Calculated properties

[PET-OMat-S (machine-learned potential)] hexagonal Ru₃Zn (P6̄m2, no. 187), -1% biaxial strain parallel to (101̄0): volume = 13.7 Å³/atom
[rev-vdW-DF2] lime (CaO), uniaxial strain ∥ [110]: -1.6%: energy relative to the unstrained cell = 2.189 meV/atom, uniaxial stress, positive in tension = -3.151 GPa
[PBEsol] trigonal InGaAs₂ (P3m1, no. 156): computed band gap = 0.00 eV; vs experimental value: Ga0.5In0.5As (alloy): band gap = 0.8 eV (polycrystal, 100 K, direct, n = 5e16 to 2.5e18 cm-3, photoconductivity)
[RPA@r2SCAN] cubic Rh₂CuAl (Fm3̄m, no. 225): energy of formation = -0.53 eV/atom
[r2SCAN+rVV10] monoclinic Mg₃VO₄ (P2/c, no. 13), (100) in-plane biaxial strain of -3.6%, no out-of-plane cell relaxation: net moment = 0.00 μB/atom
[SevenNet-0+D3(BJ) (machine-learned potential)] trigonal In₆N₅As (P31m, no. 157) (remark: without LO-TO splitting): top optical phonon = 483 cm-1
[r2SCAN-L] orthorhombic RbBeBr₃ (Cmc2₁, no. 36): volume = 30.5 Å³/atom
[SOGGA] rhombohedral LiCuAl₂O₄ (R3̄m, no. 166), superlattice with 2/2 periodicity: energy of formation = -2.30 eV/atom
[r2SCAN+rVV10] Pt2Se2ClF3 (P1): volume = 18.3 Å³/atom
[LAK] orthorhombic GaAl₃N₃P (Amm2, no. 38), 5 GPa: volume = 12.6 Å³/atom
[HSE06] PtCd5 (P-62m): computed band gap = 0.00 eV
[SevenNet-0 (machine-learned potential)] tetragonal Ba₄SbBiO (I4mm, no. 107): energy of formation = -1.54 eV/atom